First-principles data

ordered Cs0.5K1.5AuH3 in P-3m1, No. 164, 197Au Mössbauer spectrum / r2SCAN / quadrupole splitting (Au) 10.82 mm/s / field gradient Vzz (Au) 102 ×10²¹ V/m² / field gradient's asymmetry (Au) 0.00
La8IrPt3Te4 in R-3m, No. 166, 193Ir Mössbauer spectrum / r2SCAN+rVV10 / quadrupole splitting (Ir) -0.71 mm/s / field gradient Vzz (Ir) -4.59 ×10²¹ V/m² / field gradient's asymmetry (Ir) 0.00
PuPt4Au in F-43m, No. 216, 197Au Mössbauer spectrum / r2SCAN / quadrupole splitting (Au) -0.15 mm/s / field gradient Vzz (Au) -1.38 ×10²¹ V/m² / field gradient's asymmetry (Au) 0.00
Cs3TlAu6S5 in P31m, 197Au Mössbauer spectrum / r2SCAN+rVV10 / quadrupole splitting (Au) -5.69 mm/s / field gradient Vzz (Au) -53.6 ×10²¹ V/m² / field gradient's asymmetry (Au) 0.08
La5AuGa4 in P4/mmm, No. 123, 197Au Mössbauer spectrum / r2SCAN / quadrupole splitting (Au) -0.62 mm/s / field gradient Vzz (Au) -5.85 ×10²¹ V/m² / field gradient's asymmetry (Au) 0.00
Dy2AuAl6Si4 in R-3m, 197Au Mössbauer spectrum / r2SCAN / quadrupole splitting (Au) 0.85 mm/s / field gradient Vzz (Au) 8.02 ×10²¹ V/m² / field gradient's asymmetry (Au) 0.00
FeAuI4 in I-4, No. 82, 197Au Mössbauer spectrum / r2SCAN+rVV10 / quadrupole splitting (Au) 0.01 mm/s / field gradient Vzz (Au) 0.092 ×10²¹ V/m² / field gradient's asymmetry (Au) 0.00
RbAuS3 in C2/c, No. 15, 197Au Mössbauer spectrum / r2SCAN+rVV10 / quadrupole splitting (Au) -5.93 mm/s / field gradient Vzz (Au) -55.8 ×10²¹ V/m² / field gradient's asymmetry (Au) 0.09
La2Cu2Au in C2/m, No. 12, 197Au Mössbauer spectrum / r2SCAN / quadrupole splitting (Au) 3.28 mm/s / field gradient Vzz (Au) 30.7 ×10²¹ V/m² / field gradient's asymmetry (Au) 0.20
RhIrPt in P3m1, 193Ir Mössbauer spectrum / r2SCAN / quadrupole splitting (Ir) 0.70 mm/s / field gradient Vzz (Ir) 4.51 ×10²¹ V/m² / field gradient's asymmetry (Ir) 0.00
Ba3AgAu in P-1, No. 2, 197Au Mössbauer spectrum / r2SCAN / quadrupole splitting (Au) -1.14 mm/s / field gradient Vzz (Au) -10.5 ×10²¹ V/m² / field gradient's asymmetry (Au) 0.40
AuAsTe2 in P2, No. 3, 197Au Mössbauer spectrum / r2SCAN+rVV10 / quadrupole splitting (Au) -4.49 mm/s / field gradient Vzz (Au) -41.4 ×10²¹ V/m² / field gradient's asymmetry (Au) 0.38
BaMg4Ag2Au in R-3m, No. 166, 197Au Mössbauer spectrum / r2SCAN / quadrupole splitting (Au) 0.83 mm/s / field gradient Vzz (Au) 7.80 ×10²¹ V/m² / field gradient's asymmetry (Au) 0.00
Cs6AuH2Br3 in C2/m, 197Au Mössbauer spectrum / r2SCAN+rVV10 / quadrupole splitting (Au) 0.25 mm/s / field gradient Vzz (Au) 2.12 ×10²¹ V/m² / field gradient's asymmetry (Au) 0.80
Mg4Pd5Au4 in I4/m, No. 87, 197Au Mössbauer spectrum / r2SCAN / quadrupole splitting (Au) 1.12 mm/s / field gradient Vzz (Au) 9.97 ×10²¹ V/m² / field gradient's asymmetry (Au) 0.63
Zr2IrSi2 in Immm, No. 71, 193Ir Mössbauer spectrum / r2SCAN / quadrupole splitting (Ir) 1.55 mm/s / field gradient Vzz (Ir) 10.0 ×10²¹ V/m² / field gradient's asymmetry (Ir) 0.09
La4Au in I4/m, No. 87, 197Au Mössbauer spectrum / r2SCAN / quadrupole splitting (Au) 0.88 mm/s / field gradient Vzz (Au) 8.30 ×10²¹ V/m² / field gradient's asymmetry (Au) 0.00
IrAuZn2 in I4/mmm, No. 139, 197Au Mössbauer spectrum / r2SCAN / quadrupole splitting (Au) 2.45 mm/s / field gradient Vzz (Au) 23.1 ×10²¹ V/m² / field gradient's asymmetry (Au) 0.00
Ca5AuZn2 in I4/mcm, No. 140, 197Au Mössbauer spectrum / r2SCAN / quadrupole splitting (Au) -1.27 mm/s / field gradient Vzz (Au) -12.0 ×10²¹ V/m² / field gradient's asymmetry (Au) 0.00
Ba2Rh3AuSn4 in P-4m2, No. 115, 197Au Mössbauer spectrum / r2SCAN / quadrupole splitting (Au) 1.50 mm/s / field gradient Vzz (Au) 14.2 ×10²¹ V/m² / field gradient's asymmetry (Au) 0.00
Rb3AuSi4 in Pmmn, No. 59, 197Au Mössbauer spectrum / r2SCAN / quadrupole splitting (Au) -5.28 mm/s / field gradient Vzz (Au) -49.7 ×10²¹ V/m² / field gradient's asymmetry (Au) 0.11
RhPd8Au2 in C2/m, 197Au Mössbauer spectrum / r2SCAN / quadrupole splitting (Au) -0.22 mm/s / field gradient Vzz (Au) -2.07 ×10²¹ V/m² / field gradient's asymmetry (Au) 0.14
Fe6RhIr in P4/mmm, No. 123, 193Ir Mössbauer spectrum / r2SCAN / quadrupole splitting (Ir) -0.09 mm/s / field gradient Vzz (Ir) -0.55 ×10²¹ V/m² / field gradient's asymmetry (Ir) 0.00
CoIrAl2 in P4/mmm, No. 123, 193Ir Mössbauer spectrum / r2SCAN / quadrupole splitting (Ir) -0.35 mm/s / field gradient Vzz (Ir) -2.30 ×10²¹ V/m² / field gradient's asymmetry (Ir) 0.00
BaIrGa4 in Pmma, 193Ir Mössbauer spectrum / r2SCAN / quadrupole splitting (Ir) 0.79 mm/s / field gradient Vzz (Ir) 5.03 ×10²¹ V/m² / field gradient's asymmetry (Ir) 0.34
Cu2AuZn in P4/mmm, No. 123, 197Au Mössbauer spectrum / r2SCAN / quadrupole splitting (Au) -0.72 mm/s / field gradient Vzz (Au) -6.76 ×10²¹ V/m² / field gradient's asymmetry (Au) 0.00
K2RaIrO4 in I-4m2, No. 119, 193Ir Mössbauer spectrum / r2SCAN / quadrupole splitting (Ir) 8.60 mm/s / field gradient Vzz (Ir) 55.8 ×10²¹ V/m² / field gradient's asymmetry (Ir) 0.00
Ta3Nb2Au in P4/mmm, No. 123, 197Au Mössbauer spectrum / r2SCAN / quadrupole splitting (Au) -1.82 mm/s / field gradient Vzz (Au) -17.2 ×10²¹ V/m² / field gradient's asymmetry (Au) 0.00
Ba2IrPdN in P4/mmm, No. 123, 193Ir Mössbauer spectrum / r2SCAN+rVV10 / quadrupole splitting (Ir) -10.31 mm/s / field gradient Vzz (Ir) -66.9 ×10²¹ V/m² / field gradient's asymmetry (Ir) 0.00
SrIr2Sn2 in I4/mmm, No. 139, 193Ir Mössbauer spectrum / r2SCAN / quadrupole splitting (Ir) -0.93 mm/s / field gradient Vzz (Ir) -6.06 ×10²¹ V/m² / field gradient's asymmetry (Ir) 0.00
SrPdAuGe2 in I-4m2, 197Au Mössbauer spectrum / r2SCAN / quadrupole splitting (Au) 0.50 mm/s / field gradient Vzz (Au) 4.68 ×10²¹ V/m² / field gradient's asymmetry (Au) 0.00
Y6AuTe3Se2 in C2/m, No. 12, 197Au Mössbauer spectrum / r2SCAN+rVV10 / quadrupole splitting (Au) 0.35 mm/s